{"compound": "tetragonal MgPd₅P", "space_group": "P4/mmm", "system": "isolated Si solute atom", "method": "r²SCAN", "remark": "it replaces P", "heat of solution at saturation [eV]": -0.02, "change of volume [Å³ per solute atom]": 1.5}